With ωB97X-D3(BJ), we obtain for the Al(CH3)2 + HF abstraction channel of the gas-phase F + AlH(CH3)2 reaction a Al-H distance (reacting bond in the first reactant) of 1.59 Å, a Al-H Mayer bond order (reacting bond in the first reactant) of 0.94 and a Hirshfeld charge on the Al in the first reactant of 0.55 e.
With ωB97X-D3(BJ), we obtain for the reactant complex of the gas-phase ligand exchange NbH3Cp2 + AlCl3 → NbH2Cp2Cl + AlHCl2 (singlet) a Al-H distance (bond that the reaction forms) of 1.68 Å and a Al-H Mayer bond order (bond that the reaction forms) of 0.36.